Benchmark for Li2SrSiS4 (I-42m)

Lattice constant a
- measured: 6.469 Å (tetragonal)
- calculated, r²SCAN: 6.495 Å

Lattice constant c
- measured: 7.689 Å (tetragonal)
- calculated, r²SCAN: 7.768 Å

Density
- measured: 2.661 g/cm³ (tetragonal, X-ray density)
- calculated, GGA-PBE: 2.58 g/cm³
- calculated, HSEsol: 2.7 g/cm³
- calculated, HSE06: 2.62 g/cm³
- calculated, r²SCAN: 2.61 g/cm³
- calculated, r2SCAN+rVV10: 2.65 g/cm³
- calculated, r2SCANh: 2.62 g/cm³